DFT results

Mn2Co3Ga (Cmmm) by DFT (r2SCAN) -> V/N 11.5 Å³/atom